DFT results

- tetragonal Y₂FeAu (P4/mmm): DFT-r2SCAN Im ε_inter at ħω = 0.5 eV 81, Im ε_inter at ħω = 0.75 eV 46, Im ε_inter at ħω = 1 eV 31, Im ε_inter at ħω = 1.25 eV 29, Im ε_inter at ħω = 1.5 eV 18, Im ε_inter at ħω = 2 eV 9.0